Q: What does r2SCAN+U give for NiMnO2(OH) (Cmc21) (at 600 K)?
A: The upper cut-off frequency enclosing 50% of the integrated spectral thermal conductivity κ(ω) for 100 nm grains is 131 cm-1 and the upper cut-off frequency enclosing 90% of the integrated spectral thermal conductivity κ(ω) for 100 nm grains is 292 cm-1.

Task: estimate the r2SCAN result for ScAlO3 (R-3).
Answer: c_V(298 K) 0.734 J/(g K)

Task: estimate the r2SCAN result for CaMgSi2P4 (I-4, #82) (remark: signs depend on the cell's orientation).
Answer: electronic EO coefficient r63^el -1.07 pm/V, electronic EO coefficient r41^el -1.13 pm/V, electronic EO coefficient r51^el 0.47 pm/V and electronic EO coefficient r13^el 0.45 pm/V

Q: What does r2SCAN give for ZnInAlS4 (I-4, #82)?
A: The frequency ω of the strongest infrared-active mode is 411 cm-1, the integrated intensity of the strongest infrared absorption band is 1028 km/mol, the total intensity of the IR-active modes is 2470 km/mol and the highest LO frequency of the IR-active modes is 485 cm-1.

Q: What does r2SCAN give for LaRu3B2 (P6/mmm, #191)?
A: The mean linear expansion coefficient α at 1000 K is 10.6 10⁻⁶/K and the mean linear expansion coefficient α at 1300 K is 10.8 10⁻⁶/K.

Q: What does r2SCAN give for CoGaV3Se8 (R3m, #160)?
A: The formation energy is -0.8 eV/atom.

Task: estimate the r2SCAN result for pirquitasite (Ag2ZnSnS4) (I-4, #82) (temperature: 300 K).
Answer: cutoff frequency for 50% of the phonon heat transport 30 cm-1 and cutoff frequency for 90% of the phonon heat transport 97 cm-1

Task: estimate the r2SCAN+rVV10 result for TiOF2 (C2221, #20) (temperature: 300 K).
Answer: κ-weighted median phonon group velocity for transport along the least conductive direction 1.9 km/s and median lifetime of heat-carrying phonons along the direction of lowest thermal conductivity 11 ps

Task: estimate the r2SCAN+U result for Ba3Mo2O8 (C2).
Answer: formation energy -2.6 eV/atom

Q: What does r2SCAN give for Sr5Zn3 (P4/mmm, #123)?
A: The electron-phonon resistivity at 300 K is 27 uOhm cm.

Task: estimate the HSE06+SOC result for CaRh2Si2 (I4/mmm, #139).
Answer: intrinsic a-axis conductivity per unit relaxation time (σ_a/τ) at T = 300 K 400 ×10¹⁸ per Ω m s, intrinsic a-axis conductivity per unit relaxation time (σ_a/τ) at T = 600 K 400 ×10¹⁸ per Ω m s, intrinsic a-axis conductivity per unit relaxation time (σ_a/τ) at T = 900 K 400 ×10¹⁸ per Ω m s, conductivity-to-relaxation-time ratio (undoped, c direction, 300 K) 750 ×10¹⁸ per Ω m s, conductivity-to-relaxation-time ratio (undoped, c direction, 600 K) 750 ×10¹⁸ per Ω m s and conductivity-to-relaxation-time ratio (undoped, c direction, 900 K) 740 ×10¹⁸ per Ω m s

Task: estimate the r2SCAN result for Sc3RuPt2Ga3 (P-62m, #189).
Answer: unscreened plasma frequency 3.2 eV, root-mean-square Fermi velocity 0.34 ×10⁶ m/s, spin-summed Fermi-level DOS 0.55 per eV per atom, EPC constant λ 0.49, electron–phonon transport coupling constant λ_tr 0.49 and phonon energy at 50% of the integrated transport EPC strength λ_tr 14 meV

Q: What does r2SCAN+SOC give for p-type conduction in CaB2C2 (I4/mcm, #140) (remark: The undoped crystal's own electrons and holes change the coefficient by 10 μV/K or more up to 10¹⁸ per cm³ at 600 K and up to 10¹⁹ at 900 K, and the second set's often at heavier doping and lower temperature too. Those values hang on the gap, and on giving electrons and holes the same relaxation time. r2SCAN usually makes a gap too narrow. HSE06 gives these bands a gap of 0.98 eV)?
A: The peak relaxation-time-normalized power factor at 300 K with S at least 100 μV K⁻¹ in absolute value is 20 ×10¹⁰ W/(m K² s).

Task: estimate the r2SCAN result for Mo2Ga2C (P63/mmc).
Answer: axial thermal expansivity (1/a)(da/dT) at 300 K 8.8 10⁻⁶/K, thermal expansion coefficient along the b axis at 300 K 8.8 10⁻⁶/K and c-axis CTE at 300 K 5.6 10⁻⁶/K

Task: estimate the r2SCAN result for Dy3Ni13B2 (P6/mmm, #191) (remark: without LO-TO splitting).
Answer: highest Γ-point phonon frequency 638 cm-1

Q: What does r2SCAN+rVV10 give for Ba3Ag2S4 (C2/m, #12) (temperature: 300 K)?
A: The lattice thermal conductivity along the a axis is 0.92 W/mK, the κ_lat (b axis) is 1.1 W/mK and the κ_ph ∥ c is 1.0 W/mK.

Q: What does r2SCAN+SOC give for CuAuSe4 (P21/m, #11) (remark: The undoped crystal's own electrons and holes change the coefficient by 10 μV/K or more up to 10¹⁹ per cm³ at 300 K, up to 10²⁰ at 600 K and up to 10²⁰ at 900 K, and the second set's often at heavier doping and lower temperature too. Those values, of which some even have their sign reversed, hang on the gap, and on giving electrons and holes the same relaxation time. r2SCAN usually makes a gap too narrow. HSE06 gives these bands a gap of 0.52 eV)?
A: The S_undoped(300 K) is -69 μV K⁻¹, the S_undoped(600 K) is -46 μV K⁻¹ and the S_undoped(900 K) is -42 μV K⁻¹.

Q: What does r2SCAN give for CaBi4O9 (P2/c, #13) (temperature: 300 K)?
A: The cutoff frequency for 50% of the phonon heat transport is 37 cm-1 and the cutoff frequency for 90% of the phonon heat transport is 207 cm-1.

Q: What does r2SCAN+rVV10 and r2SCAN give for KInBr3 (P-3, #147)?
A: The dimensionless Fröhlich coupling strength for electrons is 4.09, the electron polaron stabilization energy is 73 meV, the effective mass of the electron polaron is 2.4 m_0, the hole Fröhlich coupling constant is 7.59 and the effective longitudinal optical phonon frequency is 17 meV.

Task: estimate the r2SCAN+SOC result for p-type conduction in Cu3VTe2Se2 (Cmm2, #35) (remark: The undoped crystal's own electrons and holes change the coefficient by 10 μV/K or more up to 10¹⁸ per cm³ at 600 K and up to 10¹⁹ at 900 K, and the second set's often at heavier doping and lower temperature too. Those values hang on the gap, and on giving electrons and holes the same relaxation time. r2SCAN usually makes a gap too narrow).
Answer: peak τ-scaled power factor σS²/τ at 300 K 8.2 ×10¹⁰ W/(m K² s), peak τ-scaled power factor σS²/τ at 600 K 24 ×10¹⁰ W/(m K² s) and peak τ-scaled power factor σS²/τ at 900 K 38 ×10¹⁰ W/(m K² s)

Task: estimate the r2SCAN result for D011 NiAl3.
Answer: superconducting Tc (mu* = 0.10) 0.24 K and superconducting Tc (mu* = 0.16) 0.00 K

Task: estimate the HSE06+SOC result for p-type conduction in ordered SrTe0.8S0.2 (I4/mmm, #139).
Answer: thermoelectric power at 600 K and a carrier density of 1e+18 cm⁻³ 509 μV K⁻¹, thermoelectric power at 600 K and a carrier density of 1e+19 cm⁻³ 314 μV K⁻¹, thermoelectric power at 600 K and a carrier density of 1e+20 cm⁻³ 146 μV K⁻¹ and thermoelectric power at 600 K and a carrier density of 1e+21 cm⁻³ 51 μV K⁻¹

Task: estimate the r2SCAN+rVV10 result for Ga2Te2S (Cc, #9) (temperature: 600 K).
Answer: 3rd-order/2nd-order force ratio in percent for thermal displacements with classical statistics 26, four-phonon scattering as a percentage of all scattering of heat-carrying phonons 31 and off-diagonal contribution to lattice thermal conductivity in percent 11

Q: What does HSE06+SOC give for W2MoTe4Se2 (P3m1)?
A: The intrinsic thermopower at 300 K with a scattering rate proportional to the density of states is -193 μV K⁻¹, the intrinsic thermopower at 600 K with a scattering rate proportional to the density of states is -85 μV K⁻¹ and the intrinsic thermopower at 900 K with a scattering rate proportional to the density of states is -91 μV K⁻¹.